Simulation summary

At the r2SCAN level, ordered Hf1.5Ti0.5CN (No. 65) shows a phonon-limited resistivity at 300 K of 19 μΩ cm.
At the HSE06 level, CdMgPd3Si (No. 160) shows a calculated band gap of 0.0 eV.
According to LDA, MoSi2V3 (No. 42) (remark: doubtful: it includes the strain energy of another functional's geometry) has a formation energy of -0.4 eV/atom.
According to r2SCAN, zirconium(IV) oxide (ZrO2) (No. 12) has a static dielectric constant of 15. Experimentally, ZrO2 (phase not stated) has a static permittivity of 25 (approximate value).
According to PET-OMat-S (machine-learned potential), ZrV5 (P2/m) has a volume of 15 Å³/atom.
According to rev-vdW-DF2, LaYInAl (F-43m) (on the lattice of LaYInZn) has a lowest optical phonon at the zone centre (negative if imaginary) of 123.3 cm⁻¹.
At the SG4 level, Mg2Ni3Sc (No. 123) (remark: without LO-TO splitting) shows a highest zone-center phonon frequency of 328 cm-1.
At the PET-MAD-S 1.6 (machine-learned potential) level, As4MoTaW2 (No. 25) shows a volume of 16 Å³/atom.
At the DD-PBE0 level, RbMgBiCl6 (P312) shows a calculated smallest direct gap of 6.545 eV.
According to PBEsol, AgSSeY (No. 35) has a calculated band gap of 0.9 eV.
At the HSE06+D3(BJ) level, In4Sb2S3 (P-3m1) shows a lowest optical phonon at the zone centre (negative if imaginary) of 28.31 cm⁻¹.
At the PBEsol level, damiaoite (In2Pt) (-2.4% biaxial strain parallel to (111)) shows a lowest optical phonon at the zone centre (negative if imaginary) of 136.8 cm⁻¹.